r2SCAN+rVV10 run on Hf2CO2 in P-3m1 finished: net spin moment = 0.0 μB/atom
r2SCAN+U run on Fe5 O8 in P43212, No. 96 finished: net spin moment = 0.3 μB/atom